Task: estimate the r²SCAN, of the electrons alone, at long wavelengths result for LiAg₂SbSeS₃ (space group #31).
Answer: refractive index 2.561 and birefringence 0.196

Q: What does HSE06, of the electrons alone, at long wavelengths give for MoTeO₆ (space group #148)?
A: The refractive index is 2.316 and the birefringence is 0.042.

Task: estimate the PBE0, of the electrons alone, at long wavelengths result for La₂MgO₄ (space group #64).
Answer: refractive index 2.038 and birefringence 0.103

Q: What does HSE06, on the structure from r²SCAN, of the electrons alone, at long wavelengths give for lanthanum gadolinium oxide (LaGdO₃) (space group #33)?
A: The refractive index is 2.017 and the birefringence is 0.052.

Task: estimate the r²SCANh, of the electrons alone, at long wavelengths result for CsZr₂Ti₃NbO₁₃ (space group #2).
Answer: refractive index 1.822 and birefringence 0.390

Task: estimate the HSE06, on the structure from r²SCAN, of the electrons alone, at long wavelengths result for YWMoO₆ (space group #149).
Answer: refractive index 2.348 and birefringence 0.519

Q: What does r²SCAN, of the electrons alone, at long wavelengths give for InS (space group P63mc)?
A: The refractive index is 2.503 and the birefringence is 0.094.

Q: What does HSE06, of the electrons alone, at long wavelengths give for Cu₂Ti₃Nb₂O₁₂ (space group #2)?
A: The refractive index is 2.223 and the birefringence is 0.135.

Task: estimate the r²SCAN, of the electrons alone, at long wavelengths result for Na2Cr3Hf4Si3O24 (space group P1).
Answer: refractive index 1.827 and birefringence 0.058

Q: What does HSEsol, of the electrons alone, at long wavelengths give for RbLiMg₅Zn₂Te₈ (space group #8)?
A: The refractive index is 2.039 and the birefringence is 0.393.

Task: estimate the r²SCAN+U, of the electrons alone, at long wavelengths result for Li2Cu6Ti3GeO12 (space group P-1).
Answer: refractive index 2.445 and birefringence 0.112

Q: What does r²SCAN, of the electrons alone, at long wavelengths give for Na₈Al₄Ta₃NbO₂₀ (space group #11)?
A: The refractive index is 1.910 and the birefringence is 0.104.

Task: estimate the HSE06, of the electrons alone, at long wavelengths result for TiWO5 (space group P-1).
Answer: refractive index 2.310 and birefringence 0.199

Q: What does PBEsol, of the electrons alone, at long wavelengths give for LiBa₃Nb₂O₅(BO₃)₂F (space group #38)?
A: The refractive index is 2.025 and the birefringence is 0.136.

Q: What does HSE06+D3, of the electrons alone, at long wavelengths give for BaBiO₂I (space group #62)?
A: The refractive index is 2.139 and the birefringence is 0.118.

Q: What does HSE06, on the structure from r²SCAN+U, of the electrons alone, at long wavelengths give for GdTiMoO₆ (space group #33)?
A: The refractive index is 2.347 and the birefringence is 0.095.